HSE06 hybrid DFT gives a H_i center in 2H-molybdenum(IV) sulfide (2H polytype, at the measured lattice, charge +1, C3v symmetry) a H–S bond length at the defect of 1.361 Å.